Computed values

crystal; symmetry; system; functional; remark; result; observed
BeLa2Sb2S; P-6m2; in the BeLa2Sb2Se lattice; HSE06; -; computed band gap 0.99 eV; -
Ga2SeS; -; sheet; PBE; doubtful; ionization energy 5.89 eV; -
ordered Na0.5Li0.5Cl; P4/mmm; -; TPSS; -; elastic Debye temperature 352.4 K; -
MnTe; Fm-3m; in the ferromagnetic phase; PBEsol; -; "lattice constant a 5.589 Å; density 6.945 g/cm³; mean distance to the nearest neighbour 2.795 Å"; MnTe (hexagonal, P63/mmc): density = 6 g/cm³ (298 K)
Sr5Co2RuO10; I4/mmm; -; PBE+U; -; net moment 0.15 μB/atom; -
ordered Hf0.25Ti0.75O2; C222; (001) in-plane biaxial strain of -3%, no out-of-plane cell relaxation; PBEsol; doubtful; hole mass (harmonic mean over directions) 2.105 m_e; -
IrCo3Si4; R3; biaxially strained by -1% in the (0001) plane; GFN1-xTB (tight binding); -; "energy relative to the unstrained cell 2.111 meV/atom; mean in-plane stress, positive in tension -2.736 GPa"; -
Na2Hg2CS; P-6m2; -; LDA; -; volume 19.8 Å³/atom; -
Fe3Co5; Pmm2; -; r2SCAN; -; "density of states within about 0.2 eV of the Fermi level 0.964 states/eV per atom; spin polarisation near the Fermi level -75.19 %; largest spin moment on one atom 2.658 μB"; -
NaScF4; P-6; -; r2SCAN; -; computed smallest direct gap 6.682 eV; -
LaPt5; P6/mmm; -; PBE; doubtful; density of states within about 0.2 eV of the Fermi level 0.732 states/eV per atom; -
zinc-blende FeN; F-43m; +1.6% uniaxial strain along [110], other dimensions held; optB88-vdW; -; "density of states within about 0.2 eV of the Fermi level 0.632 states/eV per atom; mean Fermi velocity 3.702 10⁵ m/s; energy relative to the unstrained cell 2.983 meV/atom; uniaxial stress, positive in tension 6.199 GPa"; -
ordered Sn0.2Si0.8C; P3m1; -; PBEsol; -; mean electron mass 0.36 m_e; -
ScN; F-43m; in the InN lattice; PBE; -; "shear modulus (Hill average) 47.27 GPa; Young's modulus (Hill average) 121.6 GPa; elastic constant C11 134.5 GPa; elastic constant C12 74.93 GPa; elastic constant C44 64.40 GPa"; -
CaFe2Ag3Al6; P6/mmm; -; PBE; -; net moment 0.27 μB/atom; -
Al8BSi5; R-3m; -; PET-OMat-S (machine-learned potential); without LO-TO splitting; top optical phonon 416 cm-1; -
ordered NiGe0.25Si0.75; R3; biaxially strained by -3% in the (0001) plane; PBE; doubtful; density of states within about 0.2 eV of the Fermi level 0.404 states/eV per atom; -
ZrSiS; P4/nmm; biaxially strained by -1% in the (001) plane; LDA; -; "energy relative to the unstrained cell 3.539 meV/atom; mean in-plane stress, positive in tension -3.301 GPa"; -
KNaH4N2; Pm; P = 3 GPa; mBJ; doubtful; hole mass (harmonic mean over directions) 2.117 m_e; -
ordered Ge0.75Si0.25; Pmn2_1; uniaxial [001] strain of +1.5%; MACE-MPA-0 (machine-learned potential); -; volume 22.8 Å³/atom; -
LiBiCr4O8; I-4m2; +1.2% uniaxial strain along [100]; PBEsol; -; volume 11.1 Å³/atom; -
VNb2TaO8; P2/m; biaxially strained by -0.5% in the (100) plane; MACE-MPA-0 (machine-learned potential); -; "energy relative to the unstrained cell 0.350 meV/atom; mean in-plane stress, positive in tension -0.923 GPa"; -
L12 Ni3Fe; Pm-3m; (001) in-plane biaxial strain of +3%, no out-of-plane cell relaxation; SevenNet-l3i5 (machine-learned potential); -; "energy relative to the unstrained cell 25.17 meV/atom; mean in-plane stress, positive in tension 11.48 GPa"; -
2H-CuInO2; P6_3/mmc; ε = +3% along [0001], all other strain components zero; PBEsol; -; lowest optical phonon at the zone centre (negative if imaginary) 46.15 cm⁻¹; -